Calculated properties

Crystal & System & Theory & Remark & Result \\
\hline
amorphous HfO$_{2}$/amorphous SiO$_{2}$ heterostructure & O vacancy with added 2 F (charge 0; 0.5 Å into the amorphous HfO2 from the interface; nearest its centre are Hf at 1.3 Å, O at 1.4 Å and F at 1.8 Å) in a stack & PBEsol on HSE06 geometries & atoms' shifts narrowly missed their lab check; one small model of the interface; includes a wider rearrangement of the stack & defect-induced initial-state O 1s core-level shift for one atom 4.5 Å from the defect center 0.09 eV; defect-induced initial-state O 1s core-level shift for one atom 4.7 Å from the defect center 0.40 eV; defect-induced initial-state O 1s core-level shift for one atom 5.0 Å from the defect center 0.05 eV; defect-induced initial-state O 1s core-level shift for one atom 5.1 Å from the defect center 0.16 eV; defect-induced initial-state Si 2p core-level shift for one atom 5.4 Å from the defect center 0.26 eV; defect-induced initial-state Hf 4f core-level shift for one atom 5.5 Å from the defect center 0.64 eV \\
amorphous SiO$_{2}$ with an orthorhombic Hf$_{0.5}$Zr$_{0.5}$O$_{2}$(100) overlayer & O vacancy (charge -2; 4.5 Å into the orthorhombic Hf0.5Zr0.5O2 from the interface; nearest its centre are Zr at 1.8 Å, Zr at 2.0 Å and Hf at 2.1 Å) in a stack & PBEsol on HSE06 geometries & atoms' shifts narrowly missed their lab check; one small model of the interface; the alloy is an ordered stand-in & initial-state contribution to the defect-induced O 1s binding-energy shift ΔE$_{B}$, averaged over 2 atoms 2.9 Å from the defect center (algebraically lower of 2 distinct shifts at that distance) -0.28 eV; defect-induced chemical shift of the oxygen 1s binding energy (initial state, one atom, higher-valued of 2 environments at 2.9 Å from the defect centre) -0.18 eV; defect-induced initial-state O 1s core-level shift for one atom 3.0 Å from the defect center -0.33 eV; defect-induced initial-state O 1s core-level shift for one atom 3.1 Å from the defect center -0.21 eV; defect-induced initial-state O 1s core-level shift for one atom 3.2 Å from the defect center -0.13 eV; defect-induced initial-state Hf 4f core-level shift for one atom 3.2 Å from the defect center -0.35 eV \\